We ran PBEsol + harmonic transition-state theory on rescaled r2SCAN geometries and vibrations on migration of the H interstitial in NNb₂ (P3̄1m) (slowest axis [001], without tunneling correction) (remark: not checked against measurements; reaching this path from the most stable site may cost more) and found that its log₁₀[D(100 °C)/(m² s⁻¹)] is -20.7, its log₁₀[D(400 °C)/(m² s⁻¹)] is -14.1, its log₁₀[D(800 °C)/(m² s⁻¹)] is -11.1, its activation energy for diffusion from the Arrhenius slope at 400 °C is 1.09 eV and its log10 D0 (D0 in m²/s, T = 400 °C) is -5.9.